Simulation summary

| compound | symmetry | case | method | remark | ¹⁷O principal hyperfine coupling constant (smallest in magnitude) [MHz] | ¹⁷O A-tensor eigenvalue of intermediate magnitude [MHz] | ¹⁷O principal hyperfine coupling constant (largest in magnitude) [MHz] | core-polarization contribution to the ¹⁷O isotropic hyperfine coupling constant [MHz] |
|---|---|---|---|---|---|---|---|---|
| beta-gallia | C2/m | In on the Ga site paired with Mg on the Ga site, charge +1, spin 1, on the Ga site with 6 O at a mean 2.00 Å and the Ga site with 6 O at a mean 2.00 Å, about C1 symmetry, nucleus: O with 2 Ga at 1.91 to 2.10 Å and 1 Mg at 2.12 Å, 3.17 Å from the atom with the most spin | HSE06 | - | 37.7 | 38.8 | -156 | 55.0 |
| monoclinic hafnium dioxide | - | W on the Hf site paired with Y on the Hf site, charge 0, spin 1/2, about C1 symmetry, nucleus: O with 1 W at 1.96 Å, 1 Hf at 2.04 Å and 1 Y at 2.19 Å, 1.96 Å from the atom with the most spin | HSE06 | - | 5.67 | 6.50 | -6.79 | 1.19 |
| alpha-Al2O3 | R-3c | C on Al's site next to Zr on Al's site, charge -1, spin 1/2, about C1 symmetry, nucleus: O with 3 Al at 1.77 to 1.88 Å, 2.45 Å from the atom with the most spin | HSE06 | this charge is never the stable one | -18.8 | -18.9 | -33.8 | 3.49 |